Simulation summary

Formula	Space group	Theory	Result
MoFeP₂	P6₃/mmc	DFT (r2SCAN)	mean Bader charge (Mo) 0.85 e; mean Bader charge (Fe) 0.57 e; mean Bader charge (P) -0.71 e
Zn₃Ga₃Sn	P6₃/mmc	DFT (r2SCAN)	mean Bader charge (Zn) 0.01 e; mean Bader charge (Ga) -0.04 e; mean Bader charge (Sn) 0.10 e
SrCoB	P4/nmm	r2SCAN+rVV10	mean Bader charge (Sr) 1.11 e; mean Bader charge (Co) -0.15 e; mean Bader charge (B) -0.87 e
NpOCl	R-3m	r2SCAN+rVV10	mean Bader charge (Np) 2.10 e; mean Bader charge (O) -1.36 e; mean Bader charge (Cl) -0.73 e
cubic tripotassium antimonide	-	r2SCAN+rVV10	mean Bader charge (K) 0.70 e; mean Bader charge (Sb) -2.11 e
2H-tungsten disulphide	-	r2SCAN+rVV10	mean Bader charge (W) 1.45 e; mean Bader charge (S) -0.73 e
LuPt₂Si₂	I4/mmm	DFT (r2SCAN)	mean Bader charge (Lu) 1.79 e; mean Bader charge (Pt) -1.42 e; mean Bader charge (Si) 0.52 e
Ti₅MoMn₆	Immm	DFT (r2SCAN)	mean Bader charge (Ti) 1.17 e; mean Bader charge (Mo) -0.20 e; mean Bader charge (Mn) -0.94 e
C₂H₂K₂N₈O₅	Pnna	r2SCAN+rVV10	mean Bader charge (K) 0.89 e; mean Bader charge (C) 1.50 e; mean Bader charge (O) -0.71 e; mean Bader charge (N) -0.31 e; mean Bader charge (H) 0.61 e
Pb₄MgTiNb₂O₁₂	Pmm2	DFT (r2SCAN)	mean Bader charge (Pb) 1.42 e; mean Bader charge (Mg) 1.77 e; mean Bader charge (Ti) 2.32 e; mean Bader charge (Nb) 2.82 e; mean Bader charge (O) -1.28 e
Hf₃CBi	Cmcm	DFT (r2SCAN)	mean Bader charge (Hf) 1.29 e; mean Bader charge (C) -2.34 e; mean Bader charge (Bi) -1.54 e
TaNbGaC	P63mc	DFT (r2SCAN)	mean Bader charge (Ta) 1.36 e; mean Bader charge (Nb) 1.26 e; mean Bader charge (Ga) -0.68 e; mean Bader charge (C) -1.94 e
C₁₁H₁₂ClNO₃	P-1	r2SCAN+rVV10	mean Bader charge (C) 0.12 e; mean Bader charge (H) 0.06 e; mean Bader charge (O) -0.71 e; mean Bader charge (N) 0.35 e; mean Bader charge (Cl) -0.33 e
C₃₂H₃₂N₂	P-1	r2SCAN+rVV10	mean Bader charge (C) 0.05 e; mean Bader charge (H) 0.03 e; mean Bader charge (N) -1.27 e
GdUH₂I₄	P-6m2	r2SCAN+rVV10	mean Bader charge (Gd) 1.83 e; mean Bader charge (U) 1.78 e; mean Bader charge (H) -0.62 e; mean Bader charge (I) -0.59 e
MgSn	R-3m	DFT (r2SCAN)	mean Bader charge (Mg) 1.51 e; mean Bader charge (Sn) -1.51 e
RbCuZrS₃	Cmcm	DFT (r2SCAN)	mean Bader charge (Rb) 0.83 e; mean Bader charge (Cu) 0.46 e; mean Bader charge (Zr) 2.17 e; mean Bader charge (S) -1.15 e
V4InC2S	P-6m2	DFT (r2SCAN)	mean Bader charge (V) 1.32 e; mean Bader charge (In) -0.50 e; mean Bader charge (C) -1.81 e; mean Bader charge (S) -1.16 e
BaAu₂O₄	I4₁/a	DFT (r2SCAN)	mean Bader charge (Ba) 1.64 e; mean Bader charge (Au) 1.14 e; mean Bader charge (O) -0.98 e
Cs₂NaNiBr₆	P-3m1	r2SCAN+U+rVV10	mean Bader charge (Cs) 0.85 e; mean Bader charge (Na) 0.86 e; mean Bader charge (Ni) 0.99 e; mean Bader charge (Br) -0.59 e
ScVCu4Zn2	P4/mmm	DFT (r2SCAN)	mean Bader charge (Sc) 1.54 e; mean Bader charge (V) 1.03 e; mean Bader charge (Cu) -0.59 e; mean Bader charge (Zn) -0.10 e
ThMgIr₂H₆	R-3m	DFT (r2SCAN)	mean Bader charge (Th) 2.30 e; mean Bader charge (Mg) 1.66 e; mean Bader charge (Ir) -0.78 e; mean Bader charge (H) -0.40 e
Sc₃AsP₂	P-3m1	DFT (r2SCAN)	mean Bader charge (Sc) 1.70 e; mean Bader charge (As) -1.63 e; mean Bader charge (P) -1.73 e
La₃Pd₂Sn₃	Cmcm	DFT (r2SCAN)	mean Bader charge (La) 1.46 e; mean Bader charge (Pd) -1.07 e; mean Bader charge (Sn) -0.75 e
elpasolite Cs₂KEuF₆	-	DFT (r2SCAN)	mean Bader charge (Cs) 0.92 e; mean Bader charge (K) 0.89 e; mean Bader charge (Eu) 2.24 e; mean Bader charge (F) -0.83 e
Cu₄Te₂SeS	I-42m	DFT (r2SCAN)	mean Bader charge (Cu) 0.39 e; mean Bader charge (Te) -0.11 e; mean Bader charge (Se) -0.58 e; mean Bader charge (S) -0.77 e
ThRe₄Si₂	Pnnm	DFT (r2SCAN)	mean Bader charge (Th) 1.85 e; mean Bader charge (Re) -0.34 e; mean Bader charge (Si) -0.24 e
TaCrRh₆	P4/mmm	DFT (r2SCAN)	mean Bader charge (Ta) 1.60 e; mean Bader charge (Cr) 1.02 e; mean Bader charge (Rh) -0.44 e
C₇H₅NdO₇S	P-1	r2SCAN+rVV10	mean Bader charge (Nd) 2.36 e; mean Bader charge (H) 0.32 e; mean Bader charge (C) 0.30 e; mean Bader charge (O) -1.34 e; mean Bader charge (S) 3.34 e
HfZrRhCu	F-43m	DFT (r2SCAN)	mean Bader charge (Hf) 1.48 e; mean Bader charge (Zr) 1.49 e; mean Bader charge (Rh) -2.00 e; mean Bader charge (Cu) -0.97 e
C₁₁H₁₄O₃	P1	r2SCAN+rVV10	mean Bader charge (C) 0.26 e; mean Bader charge (H) 0.05 e; mean Bader charge (O) -1.16 e
RbLi₂Mg₂F₇	I4/mmm	DFT (r2SCAN)	mean Bader charge (Rb) 0.89 e; mean Bader charge (Li) 0.92 e; mean Bader charge (Mg) 1.79 e; mean Bader charge (F) -0.90 e